Task: estimate the PET-OMAD-S (machine-learned potential) result for PdCuZn (space group I4mm, No. 107) (in the PdAuZn lattice) (remark: without LO-TO splitting).
Answer: ω_max(Γ) 153 cm^-1

Task: estimate the WC result for half-Heusler TiCoAs (space group F-43m, No. 216) (remark: doubtful).
Answer: direction-averaged hole mass mh (harmonic mean) 1.352 m₀

Task: estimate the DFT (PBEsol) result for powellite (CaMoO4).
Answer: elastic stiffness constant C44 32.89 GPa, VRH Poisson's ratio 0.307, longitudinal acoustic velocity (polycrystalline average) 5.497 km/s, aggregate shear-wave velocity VS 2.903 km/s and Debye temperature from elastic wave velocities 413.1 K
Experiment gives it a C44 of 36.9 GPa (single crystal, 293 K), a Poisson's ratio of 0.291 (293 K, Hill average from single-crystal elastic constants), a longitudinal speed of sound of 5.634 km/s (293 K, Hill average from single-crystal elastic constants), a transverse speed of sound of 3.06 km/s (293 K, Hill average from single-crystal elastic constants) and a Debye temperature of 432.8 K (298 K, from elastic constants, Hill average from single-crystal elastic constants, ultrasonic pulse).

Q: What does AFQMC give for ZnAlSbSe (space group R3m, No. 160)?
A: The cohesive energy of the solid is 3.151 eV atom⁻¹.

Task: estimate the optB86b-vdW result for TiW2C2 (space group Immm, No. 71).
Answer: density of states N(E) averaged over approximately EF ± 0.2 eV 0.424 states/eV per atom

Task: estimate the DFT-LDA result for VSi2 (space group Fddd, No. 70) (-1.5% (100) biaxial strain, out-of-plane dimension fixed).
Answer: calculated bandgap energy 0.00 eV
In experiments on unstrained VSi2 (P6222), the band gap is 0 eV (a metal, no gap).

Task: estimate the DFT (PBEsol) result for Ba3NAs (space group P63/mmc, No. 194).
Answer: cell volume per atom 29.1 A^3/atom

Q: What does PET-OMAD-S+D3(BJ) (machine-learned potential) give for B4NAs2Sb (space group I-42m, No. 121) (under 0.5 GPa)?
A: The cell volume per atom is 11.8 A^3/atom.

Q: What does DFT (PBEsol) give for VCu (space group Pm-3m, No. 221) (remark: without LO-TO splitting)?
A: The ω_max(Γ) is 192 cm^-1.

Task: estimate the MACE-MPA-0 (machine-learned potential) result for Pt4Pd6LiNi (space group I4/mmm, No. 139) (remark: without LO-TO splitting).
Answer: ω_max(Γ) 425 cm^-1

Task: estimate the AM05 result for L10 VIr (space group P4/mmm, No. 123) (+1% (100) biaxial strain).
Answer: density of states N(E) averaged over approximately EF ± 0.2 eV 1.097 states/eV per atom, mean Fermi velocity ⟨vF⟩ 4.482 10⁵ m/s, elastic strain energy 5.033 meV atom⁻¹ and average of the two in-plane principal stresses (tension taken as positive) 5.919 GPa

Q: What does vdW-DF3-opt2 give for ZrAuIn (space group F-43m, No. 216) (-0.75% (111) biaxial strain)?
A: The calculated bandgap energy is 0.41 eV.

Task: estimate the DFT (r2SCAN) result for D1a WNi4 (-1% [100] uniaxial strain).
Answer: lattice parameter c 3.531 angstrom, theoretical density 12.27 g cm⁻³, mean nearest-neighbor separation 2.500 angstrom, shortest Ni–neighbor distance in the first coordination shell 2.497 angstrom, largest Ni–ligand distance in the first coordination shell 2.544 angstrom and mean lateral strain ε_lat 0.384 %
As measured, unstrained WNi4 (body-centred tetragonal, I4/m) has a = 5.73, c = 3.55 Å.

Task: estimate the DFT (PBEsol) result for MnIrRhSn (space group Pmmm, No. 47) (remark: not the ground state).
Answer: cell volume per atom 15.1 A^3/atom

Q: What does DD-r2SCANH give for ZnTiF6 (space group Fm-3m, No. 225)?
A: The calculated bandgap energy is 9.86 eV.

Task: estimate the SevenNet-l3i5 (machine-learned potential) result for LiIrTe2 (space group P-3m1, No. 164).
Answer: arithmetic mean of the Voigt and Reuss shear moduli 21.35 GPa, Young's modulus E in the Hill approximation 54.21 GPa, elastic stiffness constant C11 102.2 GPa, elastic stiffness constant C12 47.79 GPa, elastic stiffness constant C13 31.39 GPa and elastic stiffness constant C33 28.23 GPa